{"compound": "rhombohedral indium gallium zinc oxide", "space_group": "R3m", "system": "rhodium substitutional on zinc", "method": "DFT (r2SCAN)", "remark": "the spin is unsure", "local moment on the Rh atom (charge 0, in its PAW sphere) [μB]": 0.78}